MnGeCl4 (C2/m), neutral hydrogen interstitial (H_i), 36-atom supercell; DFT-LDA; total magnetization of the cell 29 μB; largest local spin magnetic moment μ_spin 4.702 μB
Zr2Zn3Ga3 (Pmmm), neutral Zn vacancy (site 1 of 3), 32-atom cell, from the pure elements; r²SCAN+SOC (remark: doubtful: it includes the strain energy of another functional's geometry); formation enthalpy 1.62 eV
Li9NS3 (Pm-3m); HSE06 hybrid DFT; calculated widest gap in the density of states around E_F 3.499 eV; calculated occupied-unoccupied gap 3.499 eV
B2 CoSc, (110) surface plane, 10.9 Å thick film; HSE06 hybrid DFT; largest local spin magnetic moment μ_spin 1.642 μB
AlIn4P2As3 (Cm); HSE06 hybrid DFT; calculated smallest valence-to-conduction band gap at the same k-point 1.099 eV
NbVB (I4/mmm), (100) surface, 4.9 Å film; HSE06 hybrid DFT; calculated E_gap 0.00 eV
Ba6CaMg (I4/mmm), (100) surface, 15.9 Å film; r2SCAN meta-GGA; mean density of states in a window of roughly ±0.2 eV centred on E_F 1.497 states/eV per atom
Zr3Ga3Al intermetallic (C2/m), (100) surface plane, 9.7 Å thick film; HSE06 hybrid DFT; work function 3.73 eV
ordered Ga0.125Al0.875Sb (Cm), neutral gallium-on-antimony antisite defect (Ga_Sb) (site 3 of 8), pure-element reservoirs, 32-atom supercell; DFT (PBEsol) (remark: doubtful: it relaxed to a cell whose proportions differ from the given one's by over 8%); formation enthalpy 1.72 eV
Sn12GeSiO16 (P3m1), neutral tin self-interstitial (Sn_i), pure-element reservoirs, 30-atom supercell; HSE06 hybrid DFT (remark: doubtful: it includes the strain energy of another functional's geometry); formation enthalpy 2.81 eV
AgCuAl4 (P3m1), (11-20) surface, 5.7 Å film; r2SCAN meta-GGA (remark: doubtful: the cells may differ in a second way, such as a distortion that only some of them made, so their differences needn't come from the stated change); average nearest-neighbor distance ⟨d_NN⟩ 2.554 Å
TiNb2Ga2 intermetallic, (100) slab, ~14 Å thick, indexed on the ordered crystal's axes; SCAN+rVV10 (remark: doubtful: the cells may be in different spin or electronic states, so their differences needn't come from the stated change); mean density of states in a window of roughly ±0.2 eV centred on E_F 0.930 states/eV per atom